First-principles data

C dangling bond back-bonded to three Si atoms near the interface of SiO2 on the polar (0001) and (000-1) faces of 4H-SiC, 0.8 Å into the 4H-SiC from interface 2, the C face, (000-1), of 4H-SiC against SiO2, total charge -1, reaction: C-H + H in a bond of the channel → bare C + H2 | HISS (remark: one path at one site in one model; the same calculation in HSE06 missed its lab check) | forward energy barrier: 1.22 eV | reverse barrier: 1.08 eV | reaction energy, ΔE: 0.14 eV
host O atom near the interface of a-HfO2 on a-In2O3, 0.0 Å into the amorphous HfO2 from interface 1, total charge +1, reaction: O-H → H on another O, sought towards the channel's middle | HSE06 (remark: one path at one site in one model; not checked against measurements) | forward energy barrier: 0.15 eV | reverse barrier: 0.81 eV | reaction energy, ΔE: -0.66 eV
a Ga dangling bond (backed by two As and one O) near the interface of Al2O3 on Ga-terminated GaAs(001), 0.5 Å into the GaAs from interface 2, the lower cation-terminated (001) face of GaAs against Al2O3, total charge 0, reaction: Ga-H → bare Ga + H in a nearby bond | HSE06 (remark: one path at one site in one model; not checked against measurements) | forward energy barrier: 2.53 eV | reverse barrier: 0.22 eV | reaction energy, ΔE: 2.31 eV
an O vacancy near the interface of amorphous HfO2 on amorphous In3GaZn2O8, 2.8 Å into the amorphous In3GaZn2O8 from interface 2, total charge +1, reaction: H in the O vacancy → the vacancy + H on a nearby anion | HISS (remark: one path at one site in one model; the reactants have a lower arrangement; not checked against measurements) | forward energy barrier: 1.44 eV
Si dangling-bond defect of the Si_2O≡Si type near the interface of HfO2 on Si(001), 0.4 Å into the Si from interface 1, the upper (001) face of Si against HfO2, total charge 0, reaction: Si• + HF → Si-F + H | r²SCAN+rVV10 (remark: one path at one site in one model; the released atom ends up bonded, not free; an end point may not be fully relaxed; more than one step, with one saddle converged; the reactants have a lower arrangement; not checked against measurements) | forward energy barrier: 0.23 eV
dangling bond on an N atom bonded to two Ga and one Al, near Si3N4/polar-Al0.25Ga0.75N interfaces, 0.8 Å into the Al0.25Ga0.75N from interface 2, the N face, (000-1), of Al0.25Ga0.75N against Si3N4, total charge +1, reaction: N-H + H on an anion → bare N + H2 | r2SCAN (remark: one path at one site in one model; an end point may not be fully relaxed; the path dips below its start; more than one step, with one saddle converged; a lower spin state wasn't relaxed; not checked against measurements) | forward energy barrier: 5.42 eV
O vacancy near the HfO2/SiO2/Si0.75Ge0.25(001) interface (Si0.75Ge0.25 strained to Si), 0.3 Å into the Si0.75Ge0.25 from interface 1, the upper (001) face of Si0.75Ge0.25 against SiO2, total charge 0, reaction: Si-Si + HF → Si-F + H-Si | RPBE (remark: one path at one site in one model; not checked against measurements) | forward energy barrier: 1.06 eV | reverse barrier: 1.58 eV | reaction energy, ΔE: -0.52 eV
regular Si-O bond near the boundary between an amorphous SiO2 layer and its amorphous InGaZnO4 underlayer (model 2), 2.1 Å into the amorphous SiO2 from interface 1, total charge 0, reaction: Si-O + a free H atom → Si• + H-O | HISS (remark: one path at one site in one model; an end point may not be fully relaxed; a higher saddle may be missing; more than one step, with one saddle converged; the path dips below its start; not checked against measurements) | forward energy barrier: 1.02 eV
a Si dangling bond (backed by three O) near the interface of SiO2 on Si(001) under 1.5% biaxial tension, 3.6 Å into the amorphous SiO2 from interface 2, total charge 0, reaction: Si• + H2 → Si-H + H | HSE06 (remark: one path at one site in one model; this method missed its lab check) | forward energy barrier: 0.47 eV | reverse barrier: 0.15 eV | reaction energy, ΔE: 0.32 eV
O vacancy near the interface of SiO2 on relaxed Si0.25Ge0.75(001), 0.1 Å into the Si0.25Ge0.75 from interface 1, total charge 0, reaction: Si-Si + H2O → Si-OH + H-Si | HSE06 (remark: one path at one site in one model; not checked against measurements) | forward energy barrier: 2.20 eV | reverse barrier: 1.90 eV | reaction energy, ΔE: 0.30 eV
an O vacancy near the interface of SiO2 on Si0.75Ge0.25(001) strained to Si, 0.1 Å into the amorphous SiO2 from interface 1, total charge 0, reaction: Si-Si + H2O → Si-OH + H-Si | HISS (remark: one path at one site in one model; not checked against measurements) | forward energy barrier: 1.64 eV | reverse barrier: 2.97 eV | reaction energy, ΔE: -1.33 eV
regular Si-O bond near the interface of SiO2 on the polar faces of GaN, 1.3 Å into the amorphous SiO2 from interface 1, the Ga face, (0001), of GaN against SiO2, total charge 0, reaction: among the atoms of Si-O + H2, a step that breaks Ga-O and H-H and forms Ga-H and O-H | HSE06 (remark: one path at one site in one model; a more direct path may be much lower; not checked against measurements) | forward energy barrier: 2.58 eV | reverse barrier: 2.46 eV